crystal & case & method & remark & ΔH_298 with respect to the isolated reactants [kJ/mol] \\
\hline
intermediate of the gas-phase ligand exchange Ru(CH2CHCH2)2(cod) + BH3 → RuH(CH2CHCH2)(cod) + BH2CH2CHCH2 & singlet, with both the old and the new bonds; cod: 1,5-cyclooctadiene & ωB97M-V//ωB97X-D3(BJ) & not checked against measurements & -82.7 \\
the product complex of the gas-phase protolysis Mo(CH3O)2F4 + CH3OH → Mo(CH3O)3F3 + HF & singlet & PW6B95-D3(BJ)//ωB97X-D3(BJ) (ωB97X-V for some structures) & not checked against measurements & -41.9 \\